DFT results

optB86b-vdW run on Be1 Cd1 O2 (110) surface (space group I-42d), d_slab = 4.9 Å (remark: doubtful: it includes the strain energy of another functional's geometry) finished: surface energy = 1.17 J/m2
r²SCAN+SOC run on Cu2 Nb1 (10-10) surface (space group P63/mmc), d_slab = 4.2 Å (remark: doubtful: it includes the strain energy of another functional's geometry) finished: surface energy = 1.94 J/m2
r2SCAN run on Au5In (space group P2/m), (110) surface, 5.7 Å film (remark: doubtful: the cells may differ in a second way, such as a distortion that only some of them made, so their differences needn't come from the stated change) finished: surface energy = 0.68 J/m2
HSE06 run on Ag1 S2 Y1 (001) surface (space group P-421m), d_slab = 4.1 Å finished: surface energy = 0.35 J/m2
PET-MAD-S 1.6 (machine-learned potential) run on Cd2 Hg2 Mg1 Te5 (11-20) surface (space group R3m), d_slab = 6.9 Å finished: surface energy = 0.29 J/m2
r2SCAN run on Mg2Sc2Zr (space group I4/mmm), (101) surface, 9.5 Å film finished: surface energy = 1.36 J/m2
rev-vdW-DF2 run on Li3 Nb1 O4 (100) surface (space group I4/mmm), d_slab = 10.2 Å (remark: doubtful: it includes the strain energy of another functional's geometry) finished: surface energy = 0.68 J/m2
WC run on Au1 Ga2 La1 Pt1 (110) surface (space group P4/nmm), d_slab = 4.4 Å (remark: doubtful: it includes the strain energy of another functional's geometry) finished: surface energy = 1.31 J/m2
HISS+SOC run on Br4 Cl2 Cs2 Po1 (101) surface (space group I4/mmm), d_slab = 6.3 Å (remark: doubtful: it includes the strain energy of another functional's geometry) finished: surface energy = 0.05 J/m2
SevenNet-l3i5 (machine-learned potential) run on VAu3 (space group P4/nmm), (100) surface, 7.8 Å film finished: surface energy = 1.25 J/m2
HSE06 run on As1 F1 La1 Rh1 (101) surface (space group P4/nmm), d_slab = 10.9 Å (remark: doubtful: it includes the strain energy of another functional's geometry) finished: surface energy = 0.90 J/m2
SOGGA run on Ga1 Pd2 Sr1 (10-10) surface (space group P63/mmc), d_slab = 11.3 Å (remark: doubtful: it includes the strain energy of another functional's geometry) finished: surface energy = 1.38 J/m2
r²SCAN+rVV10 run on Cu1 Ge2 P3 (010) surface (space group Imm2), d_slab = 11.3 Å finished: surface energy = 1.09 J/m2
PET-OMat-S (machine-learned potential) run on Zr6NbRh5 (space group Immm), (001) surface, 6.9 Å film finished: surface energy = 1.42 J/m2
PBEsol run on O7 P1 V3 (11-20) surface (space group R3m), d_slab = 8.0 Å finished: surface energy = 1.36 J/m2
r2SCAN run on Ge1 Pt1 Sc1 (001) surface (space group Pnma), d_slab = 14.8 Å finished: surface energy = 1.81 J/m2
MACE-MPA-0 (machine-learned potential) run on Heusler ZrCu2In (110) surface, d_slab = 9.0 Å finished: surface energy = 1.25 J/m2
PET-OMat-S (machine-learned potential) run on Y6SiTe3S2 (space group C2/m), (100) surface, 10.0 Å film finished: surface energy = 0.93 J/m2
r2SCAN run on Si1 Ti5 (100) surface (space group Cmmm), d_slab = 3.9 Å finished: surface energy = 1.77 J/m2
PBEsol run on Au2 Ca5 (001) surface (space group C2/c), d_slab = 3.8 Å finished: surface energy = 0.65 J/m2
CHGNet 0.3.0 (machine-learned potential) run on Co1 F6 Os1 (11-20) surface (space group R-3), d_slab = 7.8 Å finished: surface energy = 0.67 J/m2
r²SCAN+SOC run on Sn1 V1 W1 (101) surface (space group I4/mmm), d_slab = 6.2 Å (remark: doubtful: it includes the strain energy of another functional's geometry) finished: surface energy = 2.18 J/m2
HSE06 run on Ni1 O3 Sr1 (10-10) surface (space group P63mc), d_slab = 9.3 Å finished: surface energy = 0.62 J/m2
PET-MAD-S 1.6 (machine-learned potential) run on Cs1 Cu1 F3 (100) surface (space group I4/mcm), d_slab = 6.5 Å finished: surface energy = 0.32 J/m2